{"compound": "monoclinic Mg3UN4", "space_group": "P2/c, no. 13", "method": "r2SCAN meta-GGA", "bulk modulus B [GPa]": 152}
{"compound": "hexagonal ZrNbNi6", "space_group": "P-6m2, no. 187", "method": "r2SCAN meta-GGA", "bulk modulus B [GPa]": 210}